1. polycrystalline fcc Al interconnect line with no liner, trench twice as deep as wide, 295 K, diffuse walls, grains as long as the conductor is wide: r²SCAN + a Boltzmann-Landauer line model (remark: not checked against measurements; some of the line model's inputs missed their lab checks; the comparison may favor copper) R_line/R_Cu (2 nm liner) in a 10 nm wide trench 0.458, R_line/R_Cu (2 nm liner) in a 20 nm wide trench 0.810, R_line/R_Cu (2 nm liner) in a 50 nm wide trench 1.08
2. polycrystalline CsCl-type IrAl interconnect line with no liner, trench twice as deep as wide, 295 K, diffuse walls, grains as long as the conductor is wide: r²SCAN + a Boltzmann-Landauer line model (remark: not checked against measurements; some of the line model's inputs missed their lab checks; the comparison may favor copper; the functionals differ widely on the bulk resistivity; the grain boundaries' resistance may not be converged) R_line/R_Cu (2 nm liner) in a 10 nm wide trench 4.98, R_line/R_Cu (2 nm liner) in a 20 nm wide trench 7.59, R_line/R_Cu (2 nm liner) in a 50 nm wide trench 7.38